| Formula | Space group | Case | Functional | Remark | Substitution energy [eV] |
|---|---|---|---|---|---|
| HfNi2ZnAl4 | I4/mmm | Ta dopant on a Hf site, sublattice concentration 1/4 | PET-OMat-S (machine-learned potential) | - | 0.52 |
| ZrCu2Sn | P63/mmc | Hf substituting for Zr, 1 in 8 | SevenNet-l3i5 (machine-learned potential) | - | 0.32 |
| beta-lead(II) oxide | Pbcm | Na dopant on a Pb site, sublattice concentration 1/16 | HSE06 hybrid DFT | doubtful: it includes the strain energy of another functional's geometry | 1.17 |
| Rb2Sb2SSe3 | P1 | I dopant on a Se site (site 1 of 3), sublattice concentration 1/12 | r2SCAN+rVV10 | doubtful: it includes the strain energy of another functional's geometry | 0.00 |